Simulation summary

Task: estimate the PBEsol+D3(BJ) result for trigonal AlBN2 in P3m1 (uniaxial strain ∥ [11-20]: -3%).
Answer: atomic volume 8.0 Å³/atom